First-principles data

We ran rev-vdW-DF2 on HfVSnS$_{6}$ (space group No. 156) (spins alternating (10-10) planes) and found that its DOS within ~0.4 eV of E$_{F}$ is 0.378 states/eV per atom, its largest on-site spin moment is 0.922 μ_B and its energy relative to the ferromagnetically initialized configuration is 79.82 meV per V atom.
We ran r²SCAN on NbMoRu$_{2}$Co$_{2}$ (space group No. 8) (-0.5% biaxial strain in the (001) plane) and found that its DOS within ~0.4 eV of E$_{F}$ is 1.007 states/eV per atom.
When BaSr2RuSb2O6 (space group P3m1) (+3% biaxial strain in the (0001) plane) is calculated with r²SCAN, the DOS within ~0.4 eV of E$_{F}$ is 0.314 states/eV per atom, the energy difference ΔE with respect to the unstrained lattice is 16.61 meV atom⁻¹ and the mean biaxial stress (tension positive) is 5.385 GPa.
We ran rMS-RPBEl on Ba$_{7}$Bi$_{3}$S$_{2}$ (space group No. 139) and found that its DOS within ~0.4 eV of E$_{F}$ is 0.468 states/eV per atom.
When ZrIr (space group Pmma) is calculated with DFT-LDA, the DOS within ~0.4 eV of E$_{F}$ is 0.710 states/eV per atom.
We ran LDA (VWN) on Fe2PtPd4Ni5 (space group Pm) and found that its DOS within ~0.4 eV of E$_{F}$ is 1.098 states/eV per atom, its spin polarization near E$_{F}$ is -43.72 % and its largest on-site spin moment is 2.972 μ_B.
We ran WC on Mg2FeO4 (space group Cmmm) (spins 120° spiral) and found that its DOS within ~0.4 eV of E$_{F}$ is 0.465 states/eV per atom and its largest on-site spin moment is 1.799 μ_B.
When Pt$_{7}$Ni (space group No. 225) (spins ferromagnetic) is calculated with HSE, the DOS within ~0.4 eV of E$_{F}$ is 0.736 states/eV per atom, the spin polarization near E$_{F}$ is -52.03 % and the largest on-site spin moment is 1.300 μ_B.
When VWMoPd (space group No. 129) is calculated with SOGGA, the DOS within ~0.4 eV of E$_{F}$ is 0.721 states/eV per atom.
When ZrPtGe (space group No. 62) (+1% biaxial strain in the (001) plane) is calculated with DFT-LDA, the DOS within ~0.4 eV of E$_{F}$ is 0.319 states/eV per atom.
When U$_{2}$Ni$_{3}$Al (space group No. 194) (+2.4% uniaxial strain along [11-20], other dimensions held) is calculated with r²SCAN, the DOS within ~0.4 eV of E$_{F}$ is 1.179 states/eV per atom, the spin polarization near E$_{F}$ is 16.50 % and the largest on-site spin moment is 1.355 μ_B.
We ran BEEF-vdW on FeCoPd$_{4}$Ni$_{10}$ (space group No. 12) (+1% uniaxial strain along [010]) and found that its DOS within ~0.4 eV of E$_{F}$ is 1.230 states/eV per atom, its spin polarization near E$_{F}$ is -57.90 % and its largest on-site spin moment is 2.752 μ_B.
When Ga$_{4}$Al$_{2}$N$_{3}$AsP$_{2}$ (space group No. 146) (+0.8% biaxial strain in the (0001) plane) is calculated with r²SCAN, the DOS within ~0.4 eV of E$_{F}$ is 0.066 states/eV per atom, the energy difference ΔE with respect to the unstrained lattice is 1.471 meV atom⁻¹ and the mean biaxial stress (tension positive) is 1.913 GPa.
When Cr$_{2}$ZrTiN$_{4}$ (space group No. 12) (spins up-up-down) is calculated with DFT-LDA, the DOS within ~0.4 eV of E$_{F}$ is 0.635 states/eV per atom, the spin polarization near E$_{F}$ is -0.87 % and the largest on-site spin moment is 1.663 μ_B.
We ran SOGGA on Sr$_{3}$Sc$_{2}$O$_{7}$ (space group No. 139) (-0.75% biaxial strain in the (001) plane) and found that its DOS within ~0.4 eV of E$_{F}$ is 0.878 states/eV per atom, its energy difference ΔE with respect to the unstrained lattice is 1.364 meV atom⁻¹ and its mean biaxial stress (tension positive) is -1.875 GPa.
We ran HSE on Ni5AgCu4Al2 (space group Cm) and found that its DOS within ~0.4 eV of E$_{F}$ is 0.248 states/eV per atom.